[DFT-LDA] Al4Te2SeS [R3m]: atomic volume = 26 Å3/atom
[rVV10] Sn₂PtS₆ [P-31m]: atomic volume = 23 Å3/atom
[optB86b-vdW] TiRh₇ [Fm-3m]: atomic volume = 14 Å3/atom
[r2SCAN meta-GGA] AlGa3As2Sb2 [C2]: atomic volume = 26 Å3/atom
[r2SCAN meta-GGA] Rb₂GeF₄Br₂ [I4/mmm]: atomic volume = 25 Å3/atom
[HSE06 hybrid DFT] Y₃AlO [Pm-3m]: atomic volume = 21 Å3/atom
[r2SCAN meta-GGA] MgLaAgSiGe [C222₁]: atomic volume = 21 Å3/atom
[HSE06 hybrid DFT] Ru₂CoAl₄ [R-3m], -1% uniaxial deformation along [11-20]: atomic volume = 14 Å3/atom
[DFT-LDA] Sc₂S₂Se [Immm]: atomic volume = 21 Å3/atom
[SevenNet-l3i5 (machine-learned potential)] titanium orthosilicate [I-4]: atomic volume = 21 Å3/atom
[HSE06 hybrid DFT] BaAuZn₂Si [I4mm]: atomic volume = 22 Å3/atom
[PET-OMat-S (machine-learned potential)] TiRuNiAl [F-43m]: atomic volume = 13 Å3/atom